Computed values

According to r2SCAN+rVV10, the antipolar Pbca phase of HfO2 with 12.5% of the cations replaced by La, another 6.25% by Ce and 3.12% of the O atoms removed for charge compensation (unstressed, disorder represented by a single Hf26La4Ce2O62 quasirandom cell) has a cell volume normalised by the number of cation sites of 34.85 Å^3.
According to r2SCAN+rVV10//rev-vdW-DF2, loss of one H from SiH3OC(CH3)(CHC(CH3)(O))* to form SiH2OC(CH3)(CHC(CH3)(O))* and H* on mixed Co/Si-terminated CoSi(100) (remark: the same calculation in rev-vdW-DF2 missed its lab check; it probably has a faster way to split; the slab's lower magnetic state isn't used) has a transition-state energy relative to the gas-phase reactant of -3.08 eV.
At the HSE06 on r2SCAN geometries level, the intrinsic stacking fault on (111) in CdTe [F-43m] (with 10×10²⁰ free electrons per cm³) (remark: not checked against measurements; the cell has little or no gap) shows a fault energy per unit area of 17.4 mJ/m².
At the r2SCAN+rVV10 level, HCl adsorbed on GaN(0001), with three Cl for every four top Ga atoms (coverage 0.95 per nm², intact) (remark: the slab has an unscreened polarization field) shows an energy cost of deforming the surface to its adsorbed geometry of 0.00 eV, a molecular deformation energy on adsorption of 0.00 eV, an interaction energy (E_int) of the distorted fragments, adsorbate and surface of -0.20 eV, a nonlocal vdW term of the adsorption energy of -0.09 eV, a ZPE change on adsorption of 0.03 eV and a highest normal-mode wavenumber of the adsorbate in the harmonic approximation of 2874 cm-1.